Simulation summary

- α-quartz SiO₂, (P_Si–Mg_Si) defect complex, charge 0, spin 1/2, about C1 symmetry, nucleus: O with 1 Si at 1.65 Å and 1 Mg at 1.99 Å, with the most spin: HSE (remark: HSE06, which gave the structure, may spread the hole too far) ¹⁷O principal hyperfine coupling constant (smallest in magnitude) 73.4 MHz, intermediate-magnitude principal value of the ¹⁷O hyperfine tensor 74.5 MHz, ¹⁷O principal hyperfine coupling constant (largest in magnitude) -273 MHz, core correction A1c to the ¹⁷O Fermi-contact hyperfine coupling 96.4 MHz